{"formula": "ordered In0.75Al0.25As", "sg": "P-43m", "case": "Mo(Al), an ordered alloy", "xc": "DD-RSH-CAM", "closest molybdenum–arsenic distance, charge state 0 [Å]": 2.52, "magnitude of the Mo displacement from its lattice site for defect charge 0 [Å]": 0.14}